Formula & Symmetry & System & Functional & Remark & Result \\
\hline
CuIrBa$_{2}$O$_{6}$ & I4/m & strontium-for-barium substitution (Sr$_\text{Ba}$), substitution level 1/6 & r2SCAN+D3(BJ) & not the ground state & average DOS within approximately ±0.4 eV of the Fermi level 0.330 states/eV per atom; DOS spin polarization near E$_{F}$ 50.98 %; total spin moment per cell 11.68 μB; maximum atom-resolved spin moment 1.283 μB \\
AlWBa$_{2}$O$_{6}$ & Fm$\bar{3}$m & gallium-for-aluminum substitution (Ga$_\text{Al}$), substitution level 1/4 & r2SCAN meta-GGA & - & substitution energy E$_{sub}$ 3.0 eV \\
SnPb$_{2}$S$_{2}$Se & P1 & phosphorus-for-selenium substitution (P$_\text{Se}$) (next to 3 Pb and 3 Sn), substitution level 1/6 & r2SCAN meta-GGA & - & computed electronic gap between occupied and empty levels 0.000 eV \\
BaAuGa & P213 & (001) surface, 6.9 Å film & r2SCAN meta-GGA & - & EA 2.8 eV \\
SnAlCuSe$_{4}$ & I$\bar{4}$ & bismuth-for-tin substitution (Bi$_\text{Sn}$), substitution level 1/5 & r2SCAN meta-GGA & - & lattice parameter a 5.605 Å; length of lattice vector c 11.32 Å; mean distance between the dopant and its 4 nearest neighbours 2.754 Å; change in average atomic volume 1.028 % \\
Zn$_{2}$HfMg(110) surface & Fm$\bar{3}$m & 4.6 Å thick layer & r2SCAN+SOC & - & workfunction 3.9 eV \\
Ni$_{3}$Ru$_{4}$ & - & (100)-oriented slab, ~8 Å thick ({221} of the parent cubic lattice), outermost Ru replaced by Fe & HISS & - & average DOS within approximately ±0.2 eV of the Fermi level 0.392 states/eV per atom; DOS spin polarization near E$_{F}$ -12.73 %; maximum atom-resolved spin moment 3.339 μB \\
Ti$_{5}$Si$_{4}$ & P4$_{1}$2$_{1}$2 & - & DFT-LDA & - & average DOS within approximately ±0.4 eV of the Fermi level 0.654 states/eV per atom \\
Zn$_{2}$Rh$_{2}$Sr(100) surface & I4/mmm & 8.5 Å thick layer & DFT (PBEsol) & - & computed band gap 0.0 eV \\
PbAgBr$_{3}$ & Pm & neutral lead vacancy (V$_\text{Pb}$), supercell size: 35 atoms & r2SCAN+rVV10 & - & maximum atom-resolved spin moment 0.158 μB \\
Ba2AgAuAs2 & P-6m2 & neutral Ag vacancy, 24-atom cell, from the pure elements & PET-OMat-S (machine-learned potential) & - & E$_{f}$ 0.5 eV \\
CuCo$_{3}$O & Pm$\bar{3}$m & - & DFT (PBEsol) & - & average DOS within approximately ±0.4 eV of the Fermi level 1.060 states/eV per atom; DOS spin polarization near E$_{F}$ -81.15 %; maximum atom-resolved spin moment 1.247 μB \\
AlInCu$_{2}$Pt$_{2}$Ti$_{2}$ & P$\bar{4}$m2 & tungsten-for-titanium substitution (W$_\text{Ti}$) (14-fold site), substitution level 1/8 & r2SCAN meta-GGA & - & lattice parameter a 4.332 Å; length of lattice vector c 6.411 Å; mean distance between the dopant and its 14 nearest neighbours 2.914 Å; change in average atomic volume -0.035 % \\
TlCo$_{2}$Se$_{2}$(101) surface & I4/mmm & 3.6 Å thick layer & HSE06 hybrid DFT & doubtful & total magnetic moment per atom 1.0 μB per atom \\
InPd$_{3}$(0001) surface & P6$_{3}$/mmc & 15.9 Å thick layer & r2SCAN+rVV10 & - & computed band gap 0.0 eV \\
Ti$_{2}$SbTe$_{2}$ & R$\bar{3}$m & isolated sheet, 1-layer & rVV10 & - & formation energy per atom -0.4 eV/atom \\